DFT results

According to PBE, ordered In0.5Ga0.5Sb [P3m1, no. 156] (remark: without LO-TO splitting) has a maximum zone-center phonon frequency (no LO-TO splitting) of 195 cm⁻¹.
According to GFN1-xTB (tight binding), ordered Ge0.125Si0.875 [Amm2, no. 38] (under 4.5 GPa) (remark: without LO-TO splitting) has a maximum zone-center phonon frequency (no LO-TO splitting) of 481 cm⁻¹.
At the SevenNet-0 (machine-learned potential) level, lanthanum scandate [P3m1, no. 156] (remark: without LO-TO splitting) shows a maximum zone-center phonon frequency (no LO-TO splitting) of 589 cm⁻¹.
At the MACE-MPA-0 (machine-learned potential) level, NiPtGeSi [Pm, no. 6] (remark: without LO-TO splitting) shows a maximum zone-center phonon frequency (no LO-TO splitting) of 361 cm⁻¹.